Simulation summary

PBEsol run on ErFeGa5 [P4/mmm] finished: average DOS within approximately ±0.2 eV of the Fermi level = 1.301 states/eV per atom, spin polarization near EF = -67.03 %, highest spin magnetic moment among all atomic sites = 2.536 μB
AM05 run on U2NiCdSn2 [P-6m2] finished: total magnetic moment per atom = 0.72 Bohr magnetons per atom